Calculated properties

TASK run on L1₂-ordered AgPt3 finished: density of states N(E) averaged over approximately EF ± 0.4 eV = 0.786 states/eV per atom